HSE06 predicts that HfSeH₂ (space group R3m) (under biaxial strain of -1.5% in the (0001) plane) has a lowest optical phonon at the zone centre (negative if imaginary) of 178.2 cm⁻¹.
HSE06 predicts that Pd₃Pt₃Cu₂ (space group Immm) has a longitudinal speed of sound in a polycrystal of 4.369 km/s, a transverse speed of sound in a polycrystal of 2.099 km/s and an elastic Debye temperature of 289.9 K.
PBEsol predicts that LuLiSTe (space group R-3m) has an elastic Debye temperature of 210.2 K.
LDA gives AlB (space group R-3m) a resistivity times mean free path, ρλ (in the basal plane) of 7.254 10⁻¹⁶ Ω m² and a resistivity times mean free path, ρλ (along c) of 8.446 10⁻¹⁶ Ω m².
HSE06 gives Lu₂PdAg (space group P4/mmm) (+1.5% uniaxial deformation along [110]) a volume of 22 Å³/atom.
HLE17 predicts that NaCd₂GaSe₄ (space group I4̄) (remark: doubtful) has a hole mass (harmonic mean over directions) of 0.635 m_e.
HSE06+D3(BJ) gives Ga₆Se₅S (space group P3m1) (+0.8% uniaxial deformation along [11̄00]) (remark: without LO-TO splitting) a highest zone-center phonon of 338 cm-1.
PBEsol predicts that HfV₂C₂ (space group R3̄m) has a resistivity times mean free path, ρλ (in the basal plane) of 18.24 10⁻¹⁶ Ω m², a resistivity times mean free path, ρλ (along c) of 20.82 10⁻¹⁶ Ω m², a Poisson's ratio (Hill average) of 0.277, a longitudinal speed of sound in a polycrystal of 6.548 km/s, a transverse speed of sound in a polycrystal of 3.635 km/s and an elastic Debye temperature of 536.2 K.